Calculated properties

We ran PBE0 on carbon on the germanium site (CGe) (next to 2 Si and 2 Sn) in Sn3Ge2Si7 (space group Pm) (site fraction 1/4) and found that its theoretical largest gap near EF is 0.845 eV and its theoretical ε(lowest unoccupied) − ε(highest occupied) is 0.845 eV.
When Sb substituting for As in Li3YAs2 (space group C2/m) (1 in 8) is calculated with hybrid DFT (HSE06), the theoretical largest gap near EF is 0.541 eV and the theoretical ε(lowest unoccupied) − ε(highest occupied) is 0.541 eV.